Simulation summary

bare Cu(111) versus amorphous HfO2 with 6.7 OH per nm², initial uptake of tetrakis(tert-butoxo)hafnium after the inhibitor acetylacetone (enol) (100 Pa; a full layer wherever it stays), precursor at 10 Pa by transition-state theory on r²SCAN+rVV10 (no better than guessing on published processes) (remark: this method missed its lab check on sticking probabilities; first steps on ideal surfaces, not a film's selectivity; one patch of a glass that a learned potential made; the limits are for a further step that takes 1 s or no time; this approach missed its lab check on selectivity; uptake on Cu(111) may be too high; uptake on HfO2 may be too low) -> lower bound on log10 of the ratio of uptake rates, Cu(111) to HfO2, at 150 °C 25.3, lower bound on log10 of the ratio of uptake rates, Cu(111) to HfO2, at 250 °C 21.0, lower bound on log10 of the ratio of uptake rates, Cu(111) to HfO2, at 350 °C 18.1, upper bound on log10 of the uptake-rate ratio, Cu(111) to HfO2, at 150 °C 33.2, upper bound on log10 of the uptake-rate ratio, Cu(111) to HfO2, at 250 °C 27.4, upper bound on log10 of the uptake-rate ratio, Cu(111) to HfO2, at 350 °C 23.4